Calculated properties

According to r²SCAN, hexagonal Mn5Si3 [P63/mcm] (transition: Curie) has an energy of the spin-disordered state relative to the magnetically ordered state of 141 meV per spin, a fraction of the local moment magnitude retained in the spin-disordered state of 97 % and a P(spin-disordered) − P(spin-ordered) of 0.4 GPa.
According to r²SCAN, FeV2B2 [P4/mbm] (transition: Néel) has an energy of the spin-disordered state relative to the magnetically ordered state of 43 meV per spin, a fraction of the local moment magnitude retained in the spin-disordered state of 97 % and a P(spin-disordered) − P(spin-ordered) of -0.1 GPa.
According to r²SCAN, NbRuO4 [I4_1md] (transition: Curie) has an energy of the spin-disordered state relative to the magnetically ordered state of 11 meV per spin, a fraction of the local moment magnitude retained in the spin-disordered state of 89 % and a P(spin-disordered) − P(spin-ordered) of 0.1 GPa.
According to r²SCAN, L10 PtFe [P4/mmm] (transition: Curie) has an energy of the spin-disordered state relative to the magnetically ordered state of 167 meV per spin, a fraction of the local moment magnitude retained in the spin-disordered state of 100 % and a P(spin-disordered) − P(spin-ordered) of 0.7 GPa.